Q: What does r2SCAN ΔSCF give for the Al_Si–P_Si center in 4H-SiC in P6_3mc (4H polytype, charge 0, on the Si site with 4 C at 1.88 to 1.89 Å, atom: C with 1 P at 1.77 Å, 2 Si at 1.88 to 1.89 Å and 1 Al at 2.01 Å, 1.8 Å from the defect) (remark: such values missed their lab check)?
A: The ΔE_B(C 1s) relative to the same site in the perfect lattice is 0.15 eV, the C 1s core-level binding energy shift relative to the average over C sites in the perfect crystal is 0.12 eV, the C 1s BE shift due to initial-state effects, relative to the same lattice site in the pristine bulk is 0.16 eV and the final-state relaxation contribution to the C 1s BE shift from the perfect-lattice value at the same site is -0.01 eV.

Task: estimate the r2SCAN ΔSCF on r2SCAN+rVV10 geometries result for a C atom (bonded to 2 F, and to 2 Cu of the surface) of intact adsorbed CF2 on adsorbate-free Cu (111) facet (areal coverage of 1.14 per square nanometer) (remark: not checked against measurements).
Answer: shift in C 1s core ionisation energy (binding energy plus adsorbate-free surface work function) relative to carbon attached to 2 F in CF2 gas -7.02 eV, carbon 1s chemical shift (initial-state part, relative to carbon bonded to 2 F in CF2 vapour, after adding the work function of the surface without adsorbates) -0.17 eV and final-state (FS) term of the C 1s CLS (ref. C bound to 2 F in CF2 gas, adsorbate-free surface WF added) -6.85 eV

Task: estimate the HSE06 ΔSCF on r2SCAN+rVV10 geometries result for a C atom (in C5H16NSi, which has no bond to the surface; bonded to 3 H and Si; one of 3 alike) of reacted SiMe3(NMe2) (turned into C5H16NSi (with H from the slab, with no bond to the surface)) on amorphous Ta2O5 with 4.7 OH per nm² (coverage 0.79 per nm²) (remark: not checked against measurements; one small patch, and a learned potential made the glass; the surface is metastable, as it has a lower form; other products may be lower).
Answer: XPS chemical shift of C 1s with respect to C bonded to 3 H and one Si in gaseous (dimethylamino)trimethylsilane 0.13 eV

Q: What does PBEsol ΔSCF on r2SCAN+rVV10 geometries give for a C atom (in CH3AlClO3; bonded to 3 H and O) of the adsorbed product of the step O-AlMeCl* + O3 → O-AlCl(OOOMe)* (earlier: AlMe2Cl monomer binds at O-H and loses Me as CH4) on hydroxyl-covered (0001) face of alpha-Al2O3 bearing 15.3 bridged OH groups per square nanometre (areal coverage of 0.73 per square nanometer) (remark: not checked against measurements; the product may have lower forms)?
A: The C 1s XPS chemical shift vs. gas-phase Al(CH3)2Cl (its C bonded to 3 H and Al) is 0.45 eV.

Q: What does r2SCAN ΔSCF on r2SCAN+rVV10 geometries give for a C atom (bonded to 2 H, O and C) of intact adsorbed BuOH on hydroxylated anatase TiO2(001) slab with 4.7 terminally bound OH per nm² of surface (areal coverage of 0.78 per square nanometer) (remark: not checked against measurements; the real surface's full reconstruction is left out)?
A: The core-level C 1s binding-energy shift (relative to C bonded to 2 H, O and C in gaseous BuOH) is 0.00 eV, the initial-state part of the C 1s shift (relative to C bonded to 2 H, O and C in gaseous BuOH) is 1.24 eV and the final-state (screening) part of the C 1s shift (relative to C bonded to 2 H, O and C in gaseous BuOH) is -1.24 eV.

Task: estimate the r2SCAN ΔSCF on r2SCAN+rVV10 geometries result for a C atom (bonded to H and 2 C; one of 5 alike) of intact adsorbed aniline on Mo(110) surface with a 1/2 ML (2×1) oxygen overlayer in threefold sites (areal coverage of 0.89 per square nanometer) (remark: not checked against measurements).
Answer: core-level C 1s binding-energy shift (relative to C bonded to H and 2 C in gaseous aniline, a mean over 5 such atoms, after adding the adsorbate-free surface's work function) -0.39 eV, initial-state part of the C 1s shift (relative to C bonded to H and 2 C in gaseous aniline, a mean over 5 such atoms, after adding the adsorbate-free surface's work function) 1.48 eV and final-state (screening) part of the C 1s shift (relative to C bonded to H and 2 C in gaseous aniline, a mean over 5 such atoms, after adding the adsorbate-free surface's work function) -1.87 eV

Task: estimate the PBEsol ΔSCF on r2SCAN+rVV10 geometries result for a C atom (in C2H6Al; bonded to 3 H and Al; C-Al 1.95 Å) of the adsorbed product of the step AlHMe2 → AlMe2* + H* on bare Co(0001) (coverage 1.19 per nm²) (remark: not checked against measurements; the product may have lower forms).
Answer: core-level C 1s binding-energy shift (relative to C bonded to 3 H and Al in gaseous AlHMe2, after adding the adsorbate-free surface's work function) -1.38 eV

Q: What does HSE06 ΔSCF on r2SCAN+rVV10 geometries give for a C atom (in C16H36MgN4; bonded to 3 H and C; C-C 1.50 Å; one of 2 alike) of reacted bis(N,N'-diisopropylacetamidinato)magnesium (turned into C16H36MgN4 (with H2 from the slab, on O)) on α-cristobalite SiO2 (101) with silanol number α_OH = 4.9 nm⁻² (single silanols) (areal coverage of 0.61 per square nanometer) (remark: not checked against measurements; other products may be lower)?
A: The core-level C 1s binding-energy shift (relative to C bonded to 3 H and C in gaseous Mg(iPr-amd)2, C-C 1.51 Å) is 1.14 eV.

Task: estimate the HSE06 ΔSCF on r2SCAN geometries result for the Al_C–Ge_C center in C in Fd-3m (charge +1, atom: C with 3 C at 1.51 to 1.53 Å and 1 Ge at 1.82 Å, 1.8 Å from the defect) (remark: such values missed their lab check; one k-point can split like atoms by about 0.3 eV).
Answer: C 1s BE shift vs. pristine crystal -0.57 eV

Task: estimate the PBEsol ΔSCF on r2SCAN+rVV10 geometries result for a C atom (bonded to 3 H and Si; C-Si 1.86 Å; one of 5 alike) of intact adsorbed SiMe3(NHSiMe3) on bare a-InGaZnO4 (areal coverage of 0.86 per square nanometer) (remark: not checked against measurements; one small patch, and a learned potential made the glass; a bond of the surface opens).
Answer: core-level C 1s binding-energy shift (relative to C bonded to 3 H and Si in gaseous SiMe3(NHSiMe3)) 0.25 eV

Q: What does HSE06 ΔSCF on r2SCAN+rVV10 geometries give for a C atom (in C5CrO5; bonded to O and Cr; C-O 1.15 Å, C-Cr 1.84 Å) of the adsorbed product of the step Cr(CO)6 → Cr(CO)5* + CO on hydroxylated monoclinic HfO2(-111) surface (2.3 terminal OH/nm², 2.3 bridging OH/nm²) (areal coverage of 0.76 per square nanometer) (remark: not checked against measurements; the product may have lower forms; less sure, as electrons probably drifted into a level that the hole pulls down)?
A: The C 1s binding energy shift relative to C bonded to O and Cr in gas-phase Cr(CO)6 is -1.72 eV.

Q: What does r2SCAN ΔSCF on r2SCAN+rVV10 geometries give for a C atom (bonded to 3 H and C; one of 4 alike) of intact adsorbed Hf(NEtMe)4 on hydroxyl-covered monoclinic ZrO2(-111) with a bridging OH density of 4.5 × 10¹⁴ cm⁻² (areal coverage of 0.75 per square nanometer) (remark: not checked against measurements; at best metastable, as a reacted form is lower; a bond of the surface opens)?
A: The ΔBE(C 1s) vs. C bonded to 3 H and 1 C in Hf(NEtMe)4(g) is -0.73 eV, the ΔE_i of the C 1s level w.r.t. C bonded to 3 H and C in gaseous Hf(NEtMe)4 is 0.15 eV and the final-state (screening) contribution to the C 1s core-level shift relative to C bonded to 3 H and C in gaseous Hf(NEtMe)4 is -0.88 eV.

Q: What does PBEsol ΔSCF on r2SCAN+rVV10 geometries give for a C atom (bonded to 3 H and C; 4.2 Å above the adsorbate-free surface's top heavy atom) of intact adsorbed ZnEt2 on adsorbate-free W (110) facet (areal coverage of 0.88 per square nanometer) (remark: not checked against measurements; at best metastable, as a reacted form is lower; a charge-transfer final state, so the main line may lie higher)?
A: The C 1s CLS (reference: C bonded to 3 H and C in gas-phase Et2Zn, work function φ of the adsorbate-free surface added) is -1.17 eV.

Q: What does r2SCAN ΔSCF on r2SCAN+rVV10 geometries give for a C atom (bonded to 2 H, C and Ga, and to Al of the surface) of intact adsorbed GaEt3 on clean AlN(10-10) (areal coverage of 1.08 per square nanometer) (remark: not checked against measurements; at best metastable, as a reacted form is lower)?
A: The CLS of C 1s relative to C bonded to 2 H, C and Ga in triethylgallium vapour is -0.44 eV, the initial-state C 1s CLS relative to C bonded to 2 H, C and Ga in gas-phase TEGa is 0.93 eV and the final-state (screening) part of the C 1s shift (relative to C bonded to 2 H, C and Ga in gaseous GaEt3) is -1.37 eV.

Q: What does r2SCAN ΔSCF on r2SCAN+rVV10 geometries give for a C atom (in C4F5; bonded to F and 2 C; one of 2 alike) of reacted octafluorocyclobutane (split into C4F5 (on N and Si) and 3 × F (on Si)) on bare (0001) face of beta-Si3N4 (areal coverage of 0.67 per square nanometer) (remark: not checked against measurements; the surface is metastable, as it has a lower form; other products may be lower; less sure, as electrons probably drifted into a level that the hole pulls down)?
A: The core-level C 1s binding-energy shift (relative to C bonded to 2 F and 2 C in gaseous C4F8) is -3.28 eV and the final-state (screening) part of the C 1s shift (relative to C bonded to 2 F and 2 C in gaseous C4F8) is -1.69 eV.

Task: estimate the r2SCAN ΔSCF on r2SCAN+rVV10 geometries result for a C atom (in C7H9; bonded to H and 2 C, and to Ru of the surface; C-C 1.46 Å, C-surface Ru 2.15 Å) of the adsorbed product of the step Ru(EtCp)2 → Ru(EtCp)* + EtCp* on (2×2)-O/Ru(0001) (0.25 ML, hcp hollow) (areal coverage of 0.99 per square nanometer) (remark: not checked against measurements; the product may have lower forms).
Answer: core-level C 1s binding-energy shift (relative to C bonded to H, 2 C and Ru in gaseous Ru(EtCp)2, the lower in binding energy of 2 such, after adding the adsorbate-free surface's work function) -0.90 eV, initial-state part of the C 1s shift (relative to C bonded to H, 2 C and Ru in gaseous Ru(EtCp)2, the lower in binding energy of 2 such, after adding the adsorbate-free surface's work function) 1.45 eV and final-state (screening) part of the C 1s shift (relative to C bonded to H, 2 C and Ru in gaseous Ru(EtCp)2, the lower in binding energy of 2 such, after adding the adsorbate-free surface's work function) -2.35 eV

Task: estimate the r2SCAN ΔSCF on r2SCAN+rVV10 geometries result for a C atom (in C6H18HfN3; bonded to 3 H and N; one of 6 alike) of the adsorbed product of the step O-H* + Hf(NMe2)4 → O-Hf(NMe2)3* + HNMe2 on hydroxylated wurtzite ZnO(10-10), with 3.0 terminal OH, 3.0 bridging OH and 3.0 H2O per nm² (coverage 0.75 per nm²) (remark: not checked against measurements; the product may have lower forms).
Answer: core-level C 1s binding-energy shift relative to C bonded to 3 H and N in gaseous Hf(NMe2)4, a mean over 8 such atoms -1.01 eV, initial-state part of the C 1s shift relative to C bonded to 3 H and N in gaseous Hf(NMe2)4, a mean over 8 such atoms -0.14 eV and final-state (screening) contribution to the C 1s core-level shift relative to C bonded to 3 H and N in gaseous Hf(NMe2)4, a mean over 8 such atoms -0.87 eV

Q: What does r2SCAN ΔSCF on HSE06 geometries give for a C atom (bonded to 1 F at 1.39 Å and 3 C at 1.55 to 1.64 Å; bonded to the added F; 1.0 Å into the 4H-SiC from the interface at the Si face (0001) of 4H-SiC) at a regular C-C bond with added 2 F (charge 0; 0.4 Å into the 4H-SiC from the interface at the Si face (0001) of 4H-SiC) in a stack of atomistic model 4 of SiO2 on the basal planes of 4H-SiC (remark: atoms' shifts narrowly missed their lab check; one small model of the interface; a bond of the stack has broken; the named bond stays whole, and another breaks)?
A: The change in the same atom's C 1s binding energy on introducing the defect is 1.84 eV.

Task: estimate the RPBE ΔSCF on r2SCAN+rVV10 geometries result for a C atom (bonded to 3 H and N, and to Rh of the surface) of intact adsorbed Ta(NMe2)5 on adsorbate-free Rh (111) facet (areal coverage of 1.01 per square nanometer) (remark: not checked against measurements; at best metastable, as a reacted form is lower).
Answer: C 1s BE shift (adsorbate-free surface WF added, ref. C bonded to 3 H and N in PDMAT gas) -0.44 eV

Q: What does all-electron r2SCAN ΔSCF on r2SCAN+rVV10 geometries give for a C atom (bonded to 2 H, N and C) of gaseous butylamine (BuNH2) (molecule in vacuo)?
A: The XPS chemical shift of C 1s vs. C bonded to 4 H in CH4(g) is 0.41 eV.

Task: estimate the HSE06 ΔSCF on r2SCAN+rVV10 geometries result for a C atom (in C7H9Mn; bonded to 3 H and C) of the adsorbed product of the step Si-H* + Mn(EtCp)2 → Si-Mn(EtCp)* + EtCpH on dimerized Si(100) (2×1) with a monolayer of H, one on each dimer atom (areal coverage of 0.85 per square nanometer) (remark: not checked against measurements; the free molecule's spin state is unsure; the product may have lower forms).
Answer: XPS chemical shift of C 1s vs. C bonded to 4 H in CH4(g) -0.95 eV

Task: estimate the PBEsol ΔSCF on r2SCAN+rVV10 geometries result for a C atom (bonded to 3 H and C; one of 2 alike) of intact adsorbed Ru(EtCp)2 on clean Cu2O(111) (areal coverage of 0.81 per square nanometer) (remark: not checked against measurements; another termination may be more stable; the surface is metastable, as it has a lower form).
Answer: core-level C 1s binding-energy shift (relative to C bonded to 3 H and C in gaseous Ru(EtCp)2) -0.41 eV

Task: estimate the HSE06 ΔSCF on r2SCAN+rVV10 geometries result for a C atom (in C2H6Ga; bonded to 3 H and Ga; one of 2 alike) of the adsorbed product of the step N-H* + GaMe3 → N-GaMe2* + CH4 on GaN(10-10) slab with each top Ga terminated by a single NH2 and each top N by a single H (areal coverage of 1.01 per square nanometer) (remark: not checked against measurements; the product may have lower forms).
Answer: ΔE_B(C 1s) relative to gas-phase TMGa (C bound to 3 H and Ga) -1.59 eV